| crystal | symmetry | system | functional | remark | result | experiment |
|---|---|---|---|---|---|---|
| Mg2AuGaSe4 | I-42m | - | DFT (PBEsol) | doubtful | average electronic part of the relative permittivity 7.915; direction-averaged n(0) 2.813 | - |
| ZnHfS2O | Cc | - | r²SCAN+D3(BJ)-ATM | - | average electronic part of the relative permittivity 7.033; direction-averaged n(0) 2.652 | - |
| magnesium lead selenide (MgPb4Se5) | C2/m | - | DFT (PBEsol) | doubtful | average electronic part of the relative permittivity 17.00; orientation-averaged phonon thermal conductivity at room temperature 1.101 W m-1 K-1; directionally averaged lattice thermal conductivity at room temperature without isotope scattering 1.102 W m-1 K-1; direction-averaged n(0) 4.122 | - |
| Ba2SrPbTe2S2 | P2/m | - | DFT (PBEsol) | - | average electronic part of the relative permittivity 7.322; direction-averaged n(0) 2.706 | - |
| MgAg2SiSe2S2 | Pc | - | HLE16 | - | average electronic part of the relative permittivity 4.562; direction-averaged n(0) 2.136 | - |
| Ag6N2O6SeS | R3 | - | DFT (LDA) | doubtful | average electronic part of the relative permittivity 5.549; direction-averaged n(0) 2.356 | - |
| sodium zirconium chloride (Na2ZrCl6) | I4/m | - | DFT (PBEsol) | - | average electronic part of the relative permittivity 2.994; direction-averaged n(0) 1.730; Δn (ne − no) 0.013 | - |
| CsKP2O4 | C2 | - | r²SCAN+D3(BJ) | - | average electronic part of the relative permittivity 2.984; direction-averaged n(0) 1.728 | - |
| cesium iridium sulfide (CsIrS2) | R3m | - | r²SCAN+D3(BJ)-ATM | - | average electronic part of the relative permittivity 8.115; direction-averaged n(0) 2.849 | - |
| CuAlSTe | I212121 | - | DFT (r2SCAN) | doubtful | average electronic part of the relative permittivity 7.404; direction-averaged n(0) 2.721 | - |
| sodium gold fluoride (NaAuF2) | R-3m | - | DFT (PBEsol) | - | average electronic part of the relative permittivity 4.284; direction-averaged n(0) 2.070 | - |
| Cs2ThBr2Cl3I | Fmm2 | - | DFT (PBEsol) | - | average electronic part of the relative permittivity 3.128; direction-averaged n(0) 1.768 | - |
| LiHg2BSe4 | I-4 | -1.5% biaxial strain in the (001) plane | r²SCAN+D3(BJ)-ATM | doubtful | average electronic part of the relative permittivity 8.299; direction-averaged n(0) 2.881 | - |
| yttrium copper selenide (YCuSe2) | C2/m | - | DFT (PBEsol) | doubtful | average electronic part of the relative permittivity 10.24; direction-averaged n(0) 3.201 | - |
| tetragonal SiS2 | I-42d | - | DFT (PBEsol) | - | average electronic part of the relative permittivity 5.509; direction-averaged n(0) 2.347; Δn (ne − no) 0.026 | - |
| orthorhombic-I ZrO2 | Pbca | - | DFT (PBEsol) | - | average electronic part of the relative permittivity 5.562; direction-averaged n(0) 2.358 | ZrO2 (phase not stated): electronic permittivity 4.84, refractive index 2.2 (average index) |
| ordered Al0.5In1.5S3 | Cm | - | DFT (PBEsol) | - | average electronic part of the relative permittivity 4.812; direction-averaged n(0) 2.194 | - |
| ordered Fr3TeSe0.5S0.5 | P3 | - | DFT (PBEsol) | - | average electronic part of the relative permittivity 4.578; direction-averaged n(0) 2.140 | - |
| AlAsSiS | P3m1 | - | GAM | - | average electronic part of the relative permittivity 7.202; direction-averaged n(0) 2.684; Δn (ne − no) -0.578 | - |
| potassium lithium antimonide (KLi2Sb) | Pmmn | - | DFT (PBEsol) | doubtful | average electronic part of the relative permittivity 6.818; orientation-averaged phonon thermal conductivity at room temperature 1.958 W m-1 K-1; directionally averaged lattice thermal conductivity at room temperature without isotope scattering 1.979 W m-1 K-1; direction-averaged n(0) 2.611 | - |
| cesium magnesium chloride (Cs2MgCl4) | I4/mmm | - | DFT (r2SCAN) | - | average electronic part of the relative permittivity 2.586; direction-averaged n(0) 1.608; Δn (ne − no) -0.017 | - |
| ordered Mg0.25Cd0.5Zn0.25Se | R3m | - | DFT (PBEsol) | doubtful | average electronic part of the relative permittivity 6.886; direction-averaged n(0) 2.624 | - |
| Cs2KNaOI2 | Immm | -2.4% biaxial strain in the (001) plane | N12 | - | average electronic part of the relative permittivity 3.170; direction-averaged n(0) 1.780 | - |
| KAgB2O4 | Cm | - | DFT (r2SCAN) | - | average electronic part of the relative permittivity 2.573; direction-averaged n(0) 1.604 | - |
| CdSiBr6 | R-3 | - | DFT (PBEsol) | doubtful | average electronic part of the relative permittivity 5.567; direction-averaged n(0) 2.359 | - |
| Ga4AlP5 | Imm2 | - | r²SCAN+D4 | - | average electronic part of the relative permittivity 8.921; direction-averaged n(0) 2.987 | - |
| Rb2HfBr4I2 | C2/m | - | DFT (r2SCAN) | - | average electronic part of the relative permittivity 3.310; direction-averaged n(0) 1.819 | - |
| Ca2Al3GaTe8 | Pm | - | DFT (PBEsol) | doubtful | average electronic part of the relative permittivity 9.249; direction-averaged n(0) 3.041 | - |
| HfSi3C4 | P-4m2 | - | DFT (PBEsol) | doubtful | average electronic part of the relative permittivity 9.728; direction-averaged n(0) 3.119 | - |
| YCuSSe | Cmm2 | - | DFT (PBEsol) | doubtful | average electronic part of the relative permittivity 9.462; direction-averaged n(0) 3.076 | - |
| α-Ga4GeO8 | - | - | DFT (PBEsol) | - | average electronic part of the relative permittivity 3.981; direction-averaged n(0) 1.995 | - |
| MgCd2C3N6 | C2/m | - | DFT (PBEsol) | - | average electronic part of the relative permittivity 4.231; orientation-averaged phonon thermal conductivity at room temperature 5.619 W m-1 K-1; directionally averaged lattice thermal conductivity at room temperature without isotope scattering 5.654 W m-1 K-1; direction-averaged n(0) 2.057 | - |